Simulation summary

r²SCAN + spin-orbit coupling run on brannerite-type ZnV2O6 (C2/m) finished: valence spin splitting = 0.00 meV, valence spin splitting coefficient α = 0.00 eV Å, conduction spin splitting = 0.00 meV, conduction spin splitting coefficient α = 0.00 eV Å